First-principles data

- LaCrS<sub>3</sub> (R-3): GGA-PBEsol magnetic moment per atom 0.00 μ_B/atom
- Sr<sub>2</sub>FePbO<sub>6</sub> (I4/m): GGA-PBEsol (remark: not the ground state) magnetic moment per atom 0.33 μ_B/atom
- FeSi<sub>5</sub> (I4/mcm), on the lattice of FeGa5: HSE12 magnetic moment per atom 0.40 μ_B/atom
- InCdTiCl6 (P312): WC magnetic moment per atom 0.11 μ_B/atom